DFT results

crystal, symmetry, case, functional, remark, result
4-layer stack of InSe in AbbA CaaC AbbA BccB stacking, -, "stacking listed bottom to top, anions in uppercase", rev-vdW-DF2, not checked against measurements, spacing between the facing atomic planes of layers 1 and 2 (from the bottom) 3.014 Å; spacing between the facing atomic planes of layers 2 and 3 (from the bottom) 3.008 Å; spacing between the facing atomic planes of layers 3 and 4 (from the bottom) 3.012 Å
α-cristobalite SiO₂(101) surface with 4.9 single silanol groups per nm², -, "C atom (in C2H7HfO3Zn; bonded to 3 H and C) of the adsorbed product of the step Hf-O-H* + ZnEt2 → Hf-O-ZnEt* + C2H6 (earlier: HfCl4 binds at O-H and loses Cl as HCl, then H2O replaces the grafted group's Cl with OH, releasing HCl (three times)), adsorbed at a surface density of 0.61 × 10¹⁴ per cm²", r2SCAN+rVV10, the product may have lower forms, shortest bond length C-H 1.09 Å; longest bond length C-H 1.10 Å; bond length C-C 1.53 Å; height above the adsorbate-free surface's top heavy atom 1.6 Å
Al(C₂H₅)₂(CH₃)/Al₃Ti(110) (Al-terminated), -, -, detailed balance with unit sticking on optB88-vdW//rev-vdW-DF2, "the same calculation in rev-vdW-DF2 missed its lab check on binding energies; some starts fell apart, so it may be short-lived", log10 of the desorption rate constant in s⁻¹ (200 °C) 8.4; log10 of the desorption rate constant in s⁻¹ (300 °C) 10.2; log10 of the desorption rate constant in s⁻¹ (400 °C) 11.5
threefold-coordinated (sp²) amorphous BN, -, "one He atom, bottleneck of one cell, ring = 7 B + 7 N, d(bottleneck center–nearest atom) = 1.7 Å in the unperturbed host, guest–host d_min = 2.19 Å for He···N", transition-state theory on r2SCAN+rVV10, not checked against measurements; the glass is a bond-switching model; uncertain by an order of magnitude or more; a real film may be far more permeable, "log10 of the permeability in mol/(m s Pa) (that cell's, dilute gas, 25 °C) -31.6; log10 of the permeability in mol/(m s Pa) (that cell's, dilute gas, 200 °C) -24.9; log10 of the permeability in mol/(m s Pa) (that cell's, dilute gas, 400 °C) -21.4"
gas-phase ion-pair formation e⁻ + GeH(NMe2) → Ge(NMe2)⁺ + H⁻ + e⁻, -, -, ωB97M-V//ωB97X-D3(BJ), not checked against measurements, thermochemical threshold energy at 0 K 8.58 eV
Dy-doped wurtzite GaN with Dy on 8.33% of cation sites, -, "zero stress, one Ga₄₄Dy₄N₄₈ special quasirandom structure (SQS)", r2SCAN+rVV10, -, mean Born effective charge of Ga (perpendicular to c) 2.66 e; mean Born effective charge of Ga (along c) 2.78 e; mean Born effective charge of Dy (perpendicular to c) 3.08 e; mean Born effective charge of Dy (along c) 3.39 e; mean Born effective charge of N (perpendicular to c) -2.69 e; mean Born effective charge of N (along c) -2.83 e
amorphous InGaZnO4 of low density (4.75 g/cm³), -, "O atom (neighbours Ga at 1.81 Å (which has 3 O), Zn at 1.94 Å (4 O), In at 2.13 Å (5 O); 3.21 Å from the defect) at an O vacancy holding two H (charge +1; as H2; the missing O was bonded to 2 In, 1 Ga and 1 Zn; nearest metals Zn at 2.2 Å, Ga at 2.3 Å, In at 2.6 Å, In at 2.6 Å and Ga at 3.2 Å)", HSE06 on r2SCAN geometries, a learned potential made the glass; this form is never the stable one in HSE06, net s spin on the atom (in its PAW sphere) 0.003 electrons; net p spin on the atom (in its PAW sphere) 0.039 electrons
electron-impact dissociative attachment of InCl₃ gas forming InCl₂ and Cl⁻, -, -, ωB97M-V//ωB97X-D3(BJ), not checked against measurements, thermochemical threshold energy at 0 K 0.10 eV
"Y/Ta co-substituted Pca2₁ ZrO₂ (Y on 6.25% of cation sites, Ta on 6.25% of cation sites)", -, "(001)-oriented film at 0% epitaxial strain, biaxial, one Zr₂₈Y₂Ta₂O₆₄ special quasirandom structure, uniform switching through the t-phase", HSE06 on r2SCAN+rVV10 geometries, not checked against measurements; probably an upper bound, switching barrier 37.8 meV per formula unit
gas-phase reaction ZnMe2(NHMe2) → ZnMe2 + HNMe2, -, -, a collision-limit estimate on r2SCAN-D4//PBE0-D3(BJ), not checked against measurements; at the collision or kT/h limit, log10 of an upper bound on the high-pressure rate constant in s⁻¹ (300 °C) 13.1
amorphous In-Ga-O with In:Ga = 1:1, -, "Ga atom (bonded to 6 O; 2.48 Å from the defect) at interstitial H (charge -1; as a hydroxyl; nearest metals In at 2.4 Å, Ga at 2.5 Å, In at 2.5 Å, In at 2.7 Å and Ga at 3.0 Å)", r2SCAN, "not checked against measurements; a learned potential made the glass; metals trap two of the electrons, and in HSE06 such forms are almost never as stable as charge +1; includes a lasting rearrangement of the glass; without the cell's charged background, about 0.2 eV higher per unit of positive charge; with the core hole its sign may differ", initial-state Ga 1s binding-energy shift (relative to its element's mean in the defect-free film) -0.32 eV; initial-state Ga 1s binding-energy shift (relative to the same atom without the defect) -0.10 eV
the aqueous cleavage of the Ge-H bond of GeF3-H by F⁻, -, "3 further explicit waters, etchant at 1 mol/L, an alternative to the lowest path found, associative path", LC-ωPBE-D3(BJ)/SMD//B3LYP-D4, "this method missed its lab check; rough, as a constrained structure stands in for a saddle; ωB97M-V's barriers for Ge and SiGe are far above those from measured etch rates", Gibbs energy barrier at 25 °C (largest rise from the reactants or any minimum reached first) 94.0 kJ/mol
4H-SiC, P6₃mc, "complex of N at an interstitial site and O at an interstitial site, 4H polytype, charge +2, spin 1/2, about Cs symmetry, nucleus: C with 1 N at 1.39 Å and 3 Si at 1.85 to 1.97 Å, 1.39 Å from the atom with the most spin", HSE06, -, principal ¹³C hyperfine value (smallest in size) 12.3 MHz; principal ¹³C hyperfine value (middle in size) -21.6 MHz; principal ¹³C hyperfine value (largest in size) -24.0 MHz; core-polarization part of the isotropic ¹³C hyperfine coupling -11.5 MHz
pair of neutral C and Ta atoms in vacuum, -, "classical trajectories on the repulsive branch of the lowest potential curve found, at the stated c.m. energy", scalar-relativistic r2SCAN, not checked against measurements, momentum-transfer cross section (at 100 eV) 2.56 Å²; momentum-transfer cross section (at 300 eV) 1.56 Å²; momentum-transfer cross section (at 1000 eV) 0.780 Å²; momentum-transfer cross section (at 3000 eV) 0.365 Å²
the aqueous cleavage of the Si-O bond of Si(OH)3-OGe(OH)3 (a cluster model of SiGe's oxide) by water, -, "3 further explicit waters, in pure water, associative path", LC-ωPBE-D3(BJ)/SMD//B3LYP-D4, this method missed its lab check, "Gibbs energy of the reactant complex relative to the separated reactants (25 °C) 3.6 kJ/mol; Gibbs energy of the first intermediate relative to the separated reactants (adduct, 25 °C) 53.8 kJ/mol; Gibbs energy of the second transition state relative to the separated reactants (2 H transfers, 25 °C) 76.7 kJ/mol; Gibbs energy of the second intermediate relative to the separated reactants (adduct, 25 °C) 68.2 kJ/mol; Gibbs energy of the third intermediate relative to the separated reactants (adduct, 25 °C) 63.4 kJ/mol; Gibbs energy of the product complex relative to the separated reactants (25 °C) 15.9 kJ/mol"
gas-phase reaction SnBrI₃⁻ → SnBrI₂ + I⁻, -, -, ωB97M-V//ωB97X-D3(BJ), not checked against measurements, dissociation energy at 0 K 2.01 eV
perovskite CaTiO3 with 1 Hf for Ti in 8 formula units, -, "stress-free, space group P1, pseudocubic axes a ≤ b ≤ c", LDA, "not checked against measurements; functionals disagree on how polar it is; the cell is polar, so this may be a frozen ferroelectric's response; includes local shifts around the defects", ionic polarization from formal charges 4.1 μC/cm²
HfO2, Pca21, "C on O's site next to Ta on Hf's site, charge -1, at a 4-fold site of O, C1 symmetry", PBEsol at r2SCAN's lattice, -, bond length C-Ta (at the defect) 1.943 Å
W-substitutional Zr in freestanding ML 2H-WSe₂, -, -, HSE06, -, most stable charge with Fermi level in mid gap -1 e; highest stable charge 0.00 e; lowest stable charge -2 e
supported W_3 cluster on bare c-TaN(100) with a distorted substrate, -, "lowest-lying isomer found, unreacted with the support", RPBE, "the same calculation in r2SCAN+rVV10 missed its lab check; rests on an intact structure that is metastable against reacting with the surface; a soft, vacancy-free slab, unlike the real crystal", binding energy per atom against isolated adatoms (positive if bound) 1.26 eV; energy to detach one atom as an isolated adatom 1.92 eV; energy per atom relative to the bulk metal 2.67 eV; binding energy per atom against free atoms (positive if bound) 4.99 eV
TiN, Fm3̄m, "random substitution of nitrogen by chlorine, 2.9 defects per 100 lattice sites, i.e. 6% of the N sublattice", PBEsol, -, density of states at the Fermi level 0.43 states/(eV atom)
Pd₃Ga₇, Im3̄m, after r2SCAN structural relaxation, PBEsol, -, mean Fermi velocity 9.19 ×10⁵ m/s
S impurity at a coherent Ir(111)–Ru(0001) interface, -, "one impurity atom per 0.77 nm², near-coincidence match of 1:1 surface cells, in-plane rotation 0°, misfit accommodated by straining the ruthenium 0.5% and 0.5%", r2SCAN, "this method missed its lab check; an idealized interface, with no sites tried inside the Ru; the conductor would break within itself first", Rice-Wang change in the work of separation per solute atom (negative if embrittling) (solute on the Ru fracture surface) -5.13 eV; change in the work of separation per area (solute on the Ru fracture surface) -1.07 J/m²
the intermediate in the aqueous cleavage of the Si-Cl bond of Si(SiH3)3-Cl (a cluster model of silicon after a halogen's etch) by H3PO4, -, "3 further explicit waters, etchant at 1 mol/L, associative path; at this point: adduct", ωB97M-V/SMD//B3LYP-D4, -, Si-Cl Wiberg bond order (bond to the leaving group) 0.30; intrinsic atomic orbital charge on the central Si 0.36 e; intrinsic atomic orbital charge on the leaving Cl -0.68 e; Si-O Wiberg bond order (new bond) 0.45
SiMeCl3 adsorbed on amorphous Al2O3 with 7.2 OH per nm², -, molecularly adsorbed at 0.90 per nm², rev-vdW-DF2//r2SCAN+rVV10, "not checked against measurements; one small patch, and a learned potential made the glass; the surface is metastable, as it has a lower form; at best metastable, as a reacted form is lower in r2SCAN+rVV10; a bond of the surface opens", adsorption energy (negative if bound) -0.62 eV
gas-phase reaction FeBr → Fe + Br, -, -, a collision-limit estimate on ωB97M-V//PBE0-D3(BJ), "not checked against measurements; unsure, as CCSD(T) disagrees; a ground state's spin is unsure", log10 of an upper bound on the high-pressure rate constant in s⁻¹ (200 °C) -15.7; log10 of an upper bound on the high-pressure rate constant in s⁻¹ (300 °C) -10.4; log10 of an upper bound on the high-pressure rate constant in s⁻¹ (400 °C) -6.6
Gd-doped wurtzite AlN with Gd on 8.33% of cation sites, -, "(0001) growth plane, 0% biaxial strain, one quasi-random Al₄₄Gd₄N₄₈ simulation cell, free of domain walls", r2SCAN, the same calculation in r2SCAN+rVV10 missed its lab check, "piezoelectric constant d33,f of a clamped film (along its normal) 4.69 pm/V"
pair of neutral Mg and Ti atoms in vacuum, -, "lowest electronic state found, relative to the separated-atom limit", scalar-relativistic MP2, not checked against measurements, interaction energy (1 Å apart) 68.45 eV; interaction energy (1.1 Å apart) 45.17 eV; interaction energy (1.2 Å apart) 30.12 eV; interaction energy (1.3 Å apart) 20.59 eV; interaction energy (1.4 Å apart) 14.37 eV; interaction energy (1.5 Å apart) 10.21 eV
bare Ru(0001), -, "reaction C6H9* + H2O → hexyne + OH* at a full inhibitor layer of 3-hexyne (bound by hexyne → C6H9* + ½ H2; 3.2 per nm²), 1.57 nm² cell", r2SCAN+rVV10, -, Bader charge of the reacting O atom at the transition state -1.17 e; Bader charge of the reacting H atom at the transition state 0.48 e
atomic Ir adsorbed on Ir(111) precovered with 3.9 CO per nm², -, 1.03 nm² of surface per periodic cell, rev-vdW-DF2, -, shortest bond from adsorbate Ir to surface Ir 2.48 Å
V_O+H complex in a-InZnO with In:Zn = 1:2, -, "defect charge state +1, H forming bonds of 1.64 Å with Zn and of 1.89 and 2.45 Å with In, minimum H–O separation 2.66 Å", r2SCAN, a learned potential made the glass; this method's wavenumbers just missed their lab check, highest harmonic wavenumber of H 1558 cm-1; Bader charge of H -0.44 e
pair of neutral Mg and Hg atoms in vacuum, -, "most stable electronic state found, plus sign indicates excess positive charge on the Hg side", scalar-relativistic r2SCAN, -, dipole moment (0.6 Å apart) -0.13 D; dipole moment (0.7 Å apart) 0.79 D; dipole moment (0.8 Å apart) 2.19 D; dipole moment (0.9 Å apart) 0.04 D; dipole moment (1 Å apart) 0.18 D; dipole moment (1.1 Å apart) -1.00 D